At the PET-OMat-S (machine-learned potential) level, the (10-11) surface of Ca5Pb3 (P63/mcm) (10.4 Å film) shows a γ_surf of 0.5 J/m².

According to r2SCAN+SOC, the (010) Zr3S surface (Cmcm, orthorhombic) (15.0 Å slab) (remark: doubtful: it includes the strain energy of another functional's geometry) has a γ_surf of 1.9 J/m².

At the MACE-MPA-0 (machine-learned potential) level, the (100) surface of PuPd2Si2 (I4/mmm) (4.0 Å film) (remark: not the ground state) shows a γ_surf of 1.3 J/m².

At the HSE06 level, the (100) V3PtN surface (C2/m, monoclinic) (17.6 Å slab) (remark: doubtful: it includes the strain energy of another functional's geometry) shows a γ_surf of 2.7 J/m².

At the HSE06 level, the (001) Sr3Pd2As3 surface (Cmcm, orthorhombic) (7.9 Å slab) (remark: doubtful: it includes the strain energy of another functional's geometry) shows a γ_surf of 0.8 J/m².

According to HSE06, the (110) CoPTe surface (P21/c, monoclinic) (12.2 Å slab) (remark: doubtful: it includes the strain energy of another functional's geometry) has a γ_surf of 1.5 J/m².

According to HSE06, the (110) HfNbTi3C5 surface (I4mm, tetragonal) (8.8 Å slab) (remark: doubtful: it includes the strain energy of another functional's geometry) has a γ_surf of 1.7 J/m².

According to MS0, the (11-20) RhAl3 surface (P63/mmc, hexagonal) (4.3 Å slab) (remark: doubtful: it includes the strain energy of another functional's geometry) has a γ_surf of 1.5 J/m².

According to PBEsol, the (11-20) InSnBr3 surface (R-3, rhombohedral) (7.8 Å slab) has a γ_surf of 0.1 J/m².

According to r2SCAN, the (10-10) surface of ScIrGa (P-62m) (18.2 Å film) has a γ_surf of 1.7 J/m².

At the r2SCAN+D3(BJ)-ATM level, the (11-20) Y2LuScO6 surface (P-6m2, hexagonal) (3.6 Å slab) shows a γ_surf of 1.3 J/m².

According to r2SCAN, the (100) LaRu2GeN surface (Cmcm, orthorhombic) (3.9 Å slab) has a γ_surf of 1.6 J/m².